crystal	space group	case	functional	remark	result
NiLaO$_2$	No. 123	under uniaxial strain of +2.4% in the [001] direction	LDA+U	-	density of states within about 0.2 eV of the Fermi level 0.118 states/eV per atom; spin polarisation near the Fermi level 56.14 %; largest spin moment on one atom 0.960 μB
IrCoAl2	P4/mmm	-	TASK	-	density of states within about 0.2 eV of the Fermi level 0.200 states/eV per atom; mean Fermi velocity 6.586 10⁵ m/s; spin polarisation near the Fermi level 42.55 %; largest spin moment on one atom 0.565 μB
Hf4Nb4Mo	I4/mmm	-2.4% uniaxial strain along [100]	DFT-PBEsol	-	density of states within about 0.2 eV of the Fermi level 1.493 states/eV per atom; energy relative to the unstrained cell 5.168 meV/atom; uniaxial stress, positive in tension -3.517 GPa
FeCeSrBaO$_6$	No. 216	-	PBEsol+SOC	-	density of states within about 0.2 eV of the Fermi level 0.479 states/eV per atom; largest spin moment on one atom 1.741 μB; largest orbital moment on one atom, in size 0.077 μB
MnIrFe$_4$Si$_2$	No. 115	-	DFT (LDA)	-	density of states within about 0.2 eV of the Fermi level 0.993 states/eV per atom; spin polarisation near the Fermi level 41.29 %; largest spin moment on one atom 2.301 μB; orbital moment of the most magnetic element 0.037 μB
MnFe2In3	P4/mmm	-	DFT-HSE06	not the ground state	density of states within about 0.2 eV of the Fermi level 0.281 states/eV per atom; spin polarisation near the Fermi level -21.29 %; largest spin moment on one atom 3.892 μB
MoNb$_5$	No. 123	sheared by +3.6% between the [001] and [110] axes	AM05	-	density of states within about 0.2 eV of the Fermi level 1.191 states/eV per atom
Al$_2$CuCo	No. 139	-	DFT-PBEsol	-	density of states within about 0.2 eV of the Fermi level 0.478 states/eV per atom
Ag$_2$BaGe$_3$	No. 191	in the BaAg$_2$Sn$_3$ lattice	r2SCAN+SOC	-	density of states within about 0.2 eV of the Fermi level 0.433 states/eV per atom
Ga$_2$Ni$_2$LaMg	No. 164	+2.4% (0001) biaxial strain	vdW-DF-C09	-	density of states within about 0.2 eV of the Fermi level 0.653 states/eV per atom; mean in-plane stress, positive in tension 4.491 GPa
SrO$_4$	No. 15	-	DFT-r2SCAN	doubtful: the average over energy may be far from the value at the Fermi level itself, and can even change the other way	density of states within about 0.2 eV of the Fermi level 1.024 states/eV per atom
Ir$_3$PdGe$_2$	No. 187	-	DFT-r2SCAN	-	density of states within about 0.2 eV of the Fermi level 0.410 states/eV per atom
Rh$_2$CrAg	No. 123	-	r2SCAN-L	-	density of states within about 0.2 eV of the Fermi level 1.049 states/eV per atom; mean Fermi velocity 3.915 10⁵ m/s
GeSi$_8$C	No. 160	under uniaxial strain of -1.5% in the [11$\bar{2}$0] direction	SCAN	-	density of states within about 0.2 eV of the Fermi level 0.044 states/eV per atom
Zr$_3$MgC	No. 221	-	MS1	-	density of states within about 0.2 eV of the Fermi level 0.495 states/eV per atom
ZnSc$_2$Sb$_4$	No. 115	+0.8% (001) biaxial strain	vdW-DF2	doubtful: the k-mesh, or the interpolation on it, may be too coarse	density of states within about 0.2 eV of the Fermi level 0.414 states/eV per atom